Simulation summary

mTASK predicts that a H substitutional on O (site 2 of 2) in PdSO4 in C2/c, No. 15 (on 1 of 32 sublattice sites) has a total magnetic moment per cell of 0.999 μB and a maximum local spin moment of 0.636 μB.

BEEF-vdW predicts that the (110) facet of YSc4Pd5 in P4/mmm, No. 123 (film thickness 9.4 Å) has a work function φ of 3.57 eV.

rVV10 gives a P substitutional on Ge (site 2 of 2) in GeNO2 in Pm, No. 6 (on 1 of 8 sublattice sites) (remark: doubtful: the moment doesn't fit the electron count, so bands are partly filled on this k-mesh) a total magnetic moment per cell of 0.555 μB and a maximum local spin moment of 0.027 μB.

MEAM (force field) gives FeNi4 in C2/m a mean atomic volume of 11.2 Å^3/atom.